Q: What does r2SCAN give for ZrU2S5 (Pnma)?
A: The nearest-neighbour Zr–S distance is 2.54 Å and the nearest-neighbour U–S distance is 2.85 Å.

Q: What does r2SCAN give for Cr5Te6 (P-31c)?
A: The nearest-neighbour Cr–Te distance is 2.79 Å.

Q: What does r2SCAN give for Hf2GaC (R-3m)?
A: The nearest-neighbour Hf–C distance is 2.27 Å and the nearest-neighbour Hf–Ga distance is 2.91 Å.

Task: estimate the r²SCAN+rVV10 result for RbNpI4 (P-1).
Answer: nearest-neighbour Np–I distance 3.05 Å and nearest-neighbour Rb–I distance 3.54 Å